amorphous In-Ga-Zn oxide (In:Ga:Zn = 5:1:3), O atom (neighbours Zn at 1.96 Å (which has 4 O), In at 2.04 Å (5 O), In at 2.15 Å (5 O), In at 2.41 Å (6 O)), defect-free, quenched sample 4; r2SCAN (remark: not checked against measurements; a learned potential made the glass); initial-state ΔBE(O 1s) vs. the O mean in the defect-free film 0.09 eV
amorphous WO<sub>3</sub> with 4.1 × 10¹⁴ OH/cm² (model of W native oxide), reaction [C4H9S]* + MoCl5 → Cl* + [C4H9S]MoCl4 at a full inhibitor layer of butanethiol (bound by BuSH + OH* → C4H9S* + H2O; 4.1 per nm²), supercell area 1.46 nm², p<sub>gas</sub> = 10 Pa; transition-state theory on HSE06-D3(BJ)//r2SCAN+rVV10 (remark: not checked against measurements; a lower path may exist; a structure isn't fully relaxed; an unconfirmed saddle; one patch of a glass that a learned potential made; other bonds change too; with estimated vibrations); log10 k<sub>r</sub> (reverse reaction, k<sub>r</sub> in s⁻¹) at 400 °C 8.0
amorphous In-Ga-Zn oxide (In:Ga:Zn = 2:3:1), In atom (with a share of the trapped electrons; neighbours O at 2.16, 2.17, 2.23 and 2.27 Å; nearest metal Ga at 2.75 Å; 1.75 Å from the defect) at an O vacancy (charge 0; the missing O was bonded to 2 In, 1 Ga and 1 Zn; nearest metals Ga at 1.6 Å, In at 1.7 Å, Zn at 2.1 Å, In at 2.5 Å and In at 3.5 Å); LAK on r2SCAN geometries (remark: such values missed their lab check, which had only other elements; a learned potential made the glass); ¹¹⁵In NQCC (C_Q) 257 MHz; EFG asymmetry parameter η 0.39
V_O near the interface of amorphous HfO<sub>2</sub> deposited on monolayer MoS<sub>2</sub>, in a-HfO<sub>2</sub>, 1.1 Å from interface 1, site bonded to 2 Hf, E<sub>F</sub> at the monolayer MoS<sub>2</sub> VBM, referenced to molecular O<sub>2</sub>; HSE06+D3(BJ) (remark: one site in one model; the defect moves or rebonds away from this site; not converged with the cell's size; not checked against measurements); formation energy, charge state 0 5.66 eV
free-standing 2H-MoSe<sub>2</sub> monolayer with an adsorbed N atom; dielectric-dependent range-separated hybrid r2SCAN; stable defect charge q (E<sub>F</sub> = midgap) 0.00 e; highest stable charge state 1 e; minimum stable charge state -1 e
non-crystalline In–Ga–Zn oxide with [In]:[Ga]:[Zn] = 1:3:2, In atom (bonded to 5 O; 3.85 Å from the defect) at interstitial H (charge +1; as a hydroxyl; nearest metals Ga at 2.5 Å, Ga at 2.6 Å, In at 2.9 Å, In at 3.3 Å and Zn at 3.5 Å); LAK on r2SCAN geometries (remark: such values missed their lab check, which had only other elements; a learned potential made the glass; the sign means little, as η is near 1); ¹¹⁵In NQCC (C_Q) 225 MHz
InGaZnO<sub>4</sub> (amorphous, quench rate = 270 K/ps), In atom (bonded to 5 O and 1 H; to 5 O without the defect; 2.06 Å from the defect) at interstitial H (charge -1; as H on metal; nearest metals Zn at 1.6 Å, In at 2.1 Å, Ga at 2.3 Å, Ga at 2.9 Å and Ga at 3.0 Å); r2SCAN (remark: not checked against measurements; a learned potential made the glass; usually not the lowest form at this charge; without the cell's charged background, about 0.2 eV higher per unit of positive charge; with the core hole its sign may differ); initial-state ΔBE(In 1s) vs. the In mean in the defect-free film -0.08 eV; initial-state chemical shift of the In 1s XPS binding energy from the same atom's defect-free value -0.23 eV
clean (10-10) face of InN, reaction Ga (adatom) + In (top layer) → Ga (top layer) + In (adatom) (an adatom's exchange into the top layer), 1.61 nm² surface cell; transition-state theory on rev-vdW-DF2//r2SCAN+rVV10 (remark: not checked against measurements); log10 of the rate constant in s⁻¹ at 400 °C 3.0; log10 of the rate constant in s⁻¹ at 550 °C 4.6; log10 of the rate constant in s⁻¹ at 700 °C 5.7
F/Si(100)-(2×1) with F-Si-Si-F dimers, etch step (*Si)SiF3 + H2O(g) → *SiH + SiF3(OH)(g) (H2O breaking the last Si-Si back bond; once the site has reacted with 2 F2), 1.18 nm² surface cell; r2SCAN+rVV10 (remark: may include the relief of strain in an etched pit); Δμ per cell along the outward normal (final minus initial surface, any gaseous product removed) 0.07 e Å
isolated N⁰–Kr⁰ atom pair, most stable electronic state found, E = 0 for the dissociated atoms; scalar-relativistic LDA (remark: not checked against measurements); pair interaction energy at an interatomic distance of 1.5 Å 3.891 eV; pair interaction energy at an interatomic distance of 1.6 Å 2.717 eV; pair interaction energy at an interatomic distance of 1.8 Å 1.753 eV; pair interaction energy at an interatomic distance of 2 Å 1.335 eV; pair interaction energy at an interatomic distance of 2.2 Å 0.573 eV; pair interaction energy at an interatomic distance of 2.4 Å 0.194 eV
[Ni(HO<sub>2</sub>)<sub>2</sub>(H<sub>2</sub>O)<sub>4</sub>] in water, octahedral, triplet, ligand bound by 2 O, protonated at O ×2; ligand, in any protonation state: peroxide; ωB97M-V/SMD//B3LYP-D4 with 12 explicit outer waters; intrinsic atomic orbital charge summed over the explicit outer waters -0.07 e
gas-phase ion-pair formation e⁻ + NEtMe2 → CH2NMe2⁺ + CH3⁻ + e⁻, parent molecule: ethyldimethylamine; PBE0-D3(BJ)//ωB97X-D3(BJ) (remark: not checked against measurements); thermodynamic threshold energy at 0 K 8.99 eV